{"compound": "pentamolybdenum trisilicide", "space_group": "No. 140", "system": "Si excess of 0.2 at.%", "method": "PBEsol + transition-state theory with r2SCAN vibrations", "remark": "the same calculation in r2SCAN missed its lab check on diffusion in compounds; a lower path may exist", "local Arrhenius slope −k_B ∂ln D/∂(1/T) at 300 °C for net-transport, non-tracer D of whole formula units within the basal plane [eV]": 5.06, "log10 of the mass-transport (not tracer) diffusion coefficient of whole formula units in cm²/s at 100 °C in the basal plane": -70.8, "log10 of the mass-transport (not tracer) diffusion coefficient of whole formula units in cm²/s at 300 °C in the basal plane": -46.5, "log10 of the mass-transport (not tracer) diffusion coefficient of whole formula units in cm²/s at 400 °C in the basal plane": -39.9}
{"compound": "a free-standing (10-10) film of 13 cation layers cut from α (corundum, R-3c) Al2O3", "system": "indexed on a 4.8 × 4.8 × 13.0 Å cell, bare", "method": "r2SCAN+rVV10", "remark": "not checked against measurements", "tensile (+) or compressive (−) surface stress along the cell's 4.75 Å axis [N/m]": 3.03, "surface stress f_⊥ (perpendicular to the 4.75 Å cell edge, positive for tension) [N/m]": 4.83, "magnitude of the surface stress f_xy (x along the 4.75 Å cell edge) [N/m]": 0.00}
{"compound": "bare W(110) surface", "system": "reaction Si(nBu)(OH)3 → C4H11O3Si* + H* (by C-H scission; Si(nBu)(OH)3 = butyltrihydroxysilane), 1.13 nm² slab cell, gas phase at 10 Pa", "method": "transition-state theory on r2SCAN+rVV10", "remark": "this method missed its lab check on sticking probabilities; assumes that the H is carried off; crowded by its periodic images; the adsorbed molecule has a nearly broken bond; with estimated vibrations", "log10 of the net rate per site in s⁻¹ at 150 °C, ignoring competing reactions": 4.0, "log10 of the net rate per site in s⁻¹ at 250 °C, ignoring competing reactions": 4.3, "log10 of the net rate per site in s⁻¹ at 350 °C, ignoring competing reactions": 4.3, "log10 of the net rate per site in s⁻¹ at 450 °C, ignoring competing reactions": 4.2}
{"compound": "amorphous 5:1:6 indium-gallium-zinc oxide", "system": "O atom (neighbours Zn at 1.96 Å (which has 4 O), Zn at 2.02 Å (4 O), In at 2.09 Å (4 O), Zn at 2.10 Å (4 O); 2.3 Å from the defect) at an O vacancy (charge 0; the missing O was bonded to 2 In and 2 Zn; nearest metals Zn at 2.1 Å, In at 2.3 Å, Zn at 2.3 Å, In at 2.5 Å and Zn at 2.9 Å)", "method": "LAK on r2SCAN geometries", "remark": "such values missed their lab check; a learned potential made the glass; it may ionize in a larger cell", "¹⁷O QCC (C_Q) [MHz]": -2.05, "EFG tensor asymmetry": 0.32}
{"compound": "an O vacancy in amorphous In-Ga oxide (In:Ga = 2:1)", "system": "180-atom sample no. 6, Fermi level at the conduction band minimum, against ½O2", "method": "HSE06 (relaxed in HSE06)", "remark": "a learned potential made the glass; not checked against measurements; corrected for the glass's own relaxation", "ΔE_f of the most stable configuration among the sites, q = +2 [eV]": 1.45}
{"compound": "ionization of C3H6NO3⁻ to its conjugate base C3H5NO3²⁻ and H⁺ in aqueous solution", "system": "ligand, in any protonation state: L-serinate", "method": "r2SCAN-D4/SMD//B3LYP-D4 with no outer waters and a literature proton hydration energy", "remark": "the same calculation in ωB97M-V/SMD missed its lab check; the method's mean absolute error on like measurements is 3.4 log units", "−log₁₀ K_a (T = 25 °C)": 24.7}
{"compound": "4H-SiC(0001), with one OH on each top Si atom", "system": "reaction O-H* + MoO2Cl2 → O-MoO2Cl* + HCl (first ligand exchange), lateral cell area of 0.98 nm²", "method": "r2SCAN+rVV10", "remark": "on the hexagonally stacked one of this polytype's two terraces", "product-state bond length of the newly formed Mo–O bond [Å]": 1.91}
{"compound": "freestanding Hf0.5Zr0.5O2 membrane with (001) faces and 8 cation layers, derived from the monoclinic P21/c polymorph", "system": "plane-by-plane Hf/Zr ordering, uncovered surfaces", "method": "one-shot HSE06 on r2SCAN+rVV10 orbitals and geometries", "remark": "this method missed its lab check; the k-mesh can miss a band edge", "ionisation energy from the bulk band edge (face with the higher vacuum level) [eV]": 8.48, "IP (bulk VBM, lower-vacuum-level side) [eV]": 8.31}